Simulation summary

Compound	System	Functional	Remark	Log10 of the equilibrium fractional coverage by the intact molecule, ignoring reactions (250 °C)
amorphous SiO2 with 4.1 OH per nm²	bis(2,4-dimethylpentadienyl)ruthenium adsorbed, 1.45 nm² cell, gas at 10 Pa	transition-state theory on rev-vdW-DF2//r²SCAN+rVV10	not checked against measurements; one patch of a glass that a learned potential made; the slab has a lower form	-4.1